First-principles data

third saddle point on the path by which HCl cleaves the Si–N bond of the silicon nitride model compound Si(NH2)2F-NHSiH3 in water, 3 further explicit waters, etchant at 1 mol/L, its parts already together, associative path; at this point: H transfer by B3LYP-D4/C-PCM => Si–N(leaving group) distance 1.808 angstrom, imag. freq. (abs. value) 858 cm^-1
the Ti-terminated rock-salt TiN(111) / hcp Ru(0001) junction, listed from the bottom up, matched at 7:9 surface cells, strained by up to 1.2%, each crystal's close-packed rows turned from the last one's by 19° by r2SCAN (remark: this method missed its lab check; an idealized interface) => interfacial work of adhesion between the TiN underlayer and the Ru overlayer 5.18 J m⁻²